titanium dioxide(101̄1) slab in P6₂22, 3.9 Å thick layer | DFT-PBEsol | mean nearest-neighbor separation 1.868 angstrom | z_max − z_min of the slab's atomic positions 2.005 angstrom | shortest interatomic distance d_min 1.864 angstrom
HfZrSe2Te2 in Pm, sheet, 2 layers | PBE+D3(BJ) | mean nearest-neighbor separation 2.735 angstrom | thickness between the outermost atoms 9.788 angstrom | average interlayer spacing 6.384 angstrom
Ge2SeTe in P21/m, sheet, 2 layers | r2SCAN+rVV10 | mean nearest-neighbor separation 2.629 angstrom | thickness between the outermost atoms 9.118 angstrom | average interlayer spacing 6.058 angstrom
TiGeSi(110) slab in F222, 8.5 Å thick layer | DFT-PBE | mean nearest-neighbor separation 2.547 angstrom | z_max − z_min of the slab's atomic positions 7.609 angstrom | shortest interatomic distance d_min 2.498 angstrom
GaAlNP(112̄0) slab in P3m1, 8.6 Å thick layer | DFT-PBEsol | mean nearest-neighbor separation 1.998 angstrom | z_max − z_min of the slab's atomic positions 8.031 angstrom | shortest interatomic distance d_min 1.823 angstrom
ordered HfS₀.₅Se₀.₅Te in Cm, 2D sheet, layer count 4 | PBE+D3(BJ) | mean nearest-neighbor separation 2.671 angstrom | thickness between the outermost atoms 23.23 angstrom | average interlayer spacing 6.477 angstrom
gallium(II) sulfide in P6̄m2, 2D sheet, layer count 3 | PBE+D3(BJ) | mean nearest-neighbor separation 2.356 angstrom | thickness between the outermost atoms 20.06 angstrom | average interlayer spacing 7.697 angstrom
Zr2WTiSe8 in P2/m, sheet, 1 layer | rev-vdW-DF2 | mean nearest-neighbor separation 2.592 angstrom | thickness between the outermost atoms 3.319 angstrom | length of lattice vector a 6.184 angstrom | unit cell dimension b 7.156 angstrom
rock-salt lanthanum arsenide(001) slab in Fm3̄m, 6.1 Å thick layer | DFT-PBEsol | mean nearest-neighbor separation 2.945 angstrom | z_max − z_min of the slab's atomic positions 2.981 angstrom | shortest interatomic distance d_min 2.945 angstrom
WMo in P4/mmm, (110) surface, 9.0 Å film | DFT-PBE | mean nearest-neighbor separation 2.673 angstrom | z_max − z_min of the slab's atomic positions 6.609 angstrom | shortest interatomic distance d_min 2.663 angstrom
Hf₂NbN₃(001) slab in Immm, 9.5 Å thick layer | DFT-PBEsol | mean nearest-neighbor separation 2.168 angstrom | z_max − z_min of the slab's atomic positions 7.811 angstrom | shortest interatomic distance d_min 2.126 angstrom
NbVO₅(010) slab in Cm, 5.6 Å thick layer | DFT-PBEsol | mean nearest-neighbor separation 1.732 angstrom | z_max − z_min of the slab's atomic positions 4.973 angstrom | shortest interatomic distance d_min 1.594 angstrom
indium monoselenide in R3m, 2D sheet, layer count 2 | PBE+D3(BJ) | mean nearest-neighbor separation 2.656 angstrom | thickness between the outermost atoms 13.70 angstrom | average interlayer spacing 8.326 angstrom
silver(111) slab, 9.6 Å thick layer | DFT-PBE | mean nearest-neighbor separation 2.916 angstrom | z_max − z_min of the slab's atomic positions 7.139 angstrom | shortest interatomic distance d_min 2.916 angstrom
IrCu(112̄0) slab in R3̄m, 8.0 Å thick layer | DFT-r2SCAN | mean nearest-neighbor separation 2.555 angstrom | z_max − z_min of the slab's atomic positions 6.500 angstrom | shortest interatomic distance d_min 2.529 angstrom
ordered In₀.₂Ga₀.₆Al₀.₂P(112̄0) slab in R3m, 7.8 Å thick layer | DFT-r2SCAN | mean nearest-neighbor separation 2.352 angstrom | z_max − z_min of the slab's atomic positions 6.828 angstrom | shortest interatomic distance d_min 2.311 angstrom
BiSbTe₃ in P2₁/m, 2D sheet, 1-layer | PBE+D3(BJ) | mean nearest-neighbor separation 3.025 angstrom | thickness between the outermost atoms 7.507 angstrom | length of lattice vector a 4.291 angstrom | unit cell dimension b 7.445 angstrom
SnGe3C4, sheet | DFT-PBEsol | mean nearest-neighbor separation 1.892 angstrom | thickness between the outermost atoms 0.000 angstrom | length of lattice vector a 6.633 angstrom | average distance from Ge to its 3 nearest neighbors 1.884 angstrom | average distance from Sn to its 3 nearest neighbors 2.011 angstrom
platinum(111) slab, 11.5 Å thick layer | DFT-PBE | mean nearest-neighbor separation 2.796 angstrom | z_max − z_min of the slab's atomic positions 9.173 angstrom | shortest interatomic distance d_min 2.790 angstrom
ScSnSe₂I(100) slab in I4̄m2, 9.0 Å thick layer | DFT-PBE | mean nearest-neighbor separation 2.666 angstrom | z_max − z_min of the slab's atomic positions 7.257 angstrom | shortest interatomic distance d_min 2.518 angstrom
ordered TiGa₀.₅Al₀.₅(110) slab in P4/mmm, 6.0 Å thick layer | DFT-PBE | mean nearest-neighbor separation 2.775 angstrom | z_max − z_min of the slab's atomic positions 4.196 angstrom | shortest interatomic distance d_min 2.764 angstrom
MgZn₂O₃(112̄0) slab in P3m1, 8.2 Å thick layer | DFT-PBE | mean nearest-neighbor separation 1.938 angstrom | z_max − z_min of the slab's atomic positions 6.552 angstrom | shortest interatomic distance d_min 1.863 angstrom
nickel germanide, (001)-oriented slab, thickness ≈ 9 Å, Si substituted for the outermost Ge | DFT-PBEsol | mean nearest-neighbor separation 2.287 angstrom | thickness between the outermost atoms 6.725 angstrom | minimum distance d_min from a substitution site to any atom in the rest of the slab 2.211 angstrom
NiAg in R-3m, (10-10) surface, 3.9 Å film | DFT-PBEsol | mean nearest-neighbor separation 2.458 angstrom | z_max − z_min of the slab's atomic positions 2.571 angstrom | shortest interatomic distance d_min 2.287 angstrom
SnGe₃AsS₂Cl in Pm, 2D sheet, layer count 2 | rev-vdW-DF2 | mean nearest-neighbor separation 2.496 angstrom | thickness between the outermost atoms 18.69 angstrom | average interlayer spacing 10.70 angstrom
YCBr in C2/m, sheet, 2 layers | PBE+D3(BJ) | mean nearest-neighbor separation 2.175 angstrom | thickness between the outermost atoms 16.51 angstrom | average interlayer spacing 9.814 angstrom
Sr₂PbSn₃O₆, 2D sheet | DFT-PBE | mean nearest-neighbor separation 2.307 angstrom | thickness between the outermost atoms 2.279 angstrom | length of lattice vector a 5.824 angstrom | unit cell dimension b 17.45 angstrom | average distance from Pb to its 4 nearest neighbors 2.285 angstrom | average distance from Sr to its 4 nearest neighbors 2.353 angstrom
tungsten, (111)-oriented slab, thickness ≈ 7 Å, Ag substituted for the outermost W | DFT-PBEsol | mean nearest-neighbor separation 2.615 angstrom | thickness between the outermost atoms 6.469 angstrom | minimum distance d_min from a substitution site to any atom in the rest of the slab 2.769 angstrom
AlB2-type titanium diboride(112̄0) slab, 9.1 Å thick layer | DFT-PBEsol | mean nearest-neighbor separation 1.925 angstrom | z_max − z_min of the slab's atomic positions 7.562 angstrom | shortest interatomic distance d_min 1.692 angstrom
Y₂Sc₂InN₅(110) slab in I4/mmm, 7.1 Å thick layer | DFT-PBE | mean nearest-neighbor separation 2.258 angstrom | z_max − z_min of the slab's atomic positions 4.820 angstrom | shortest interatomic distance d_min 2.154 angstrom
wurtzite magnesium oxide(101̄0) slab, 5.7 Å thick layer | DFT-PBEsol | mean nearest-neighbor separation 1.898 angstrom | z_max − z_min of the slab's atomic positions 3.671 angstrom | shortest interatomic distance d_min 1.886 angstrom
ScCoSi(010) slab in Pnma, 3.9 Å thick layer | DFT (LDA) | mean nearest-neighbor separation 2.265 angstrom | z_max − z_min of the slab's atomic positions 2.249 angstrom | shortest interatomic distance d_min 2.191 angstrom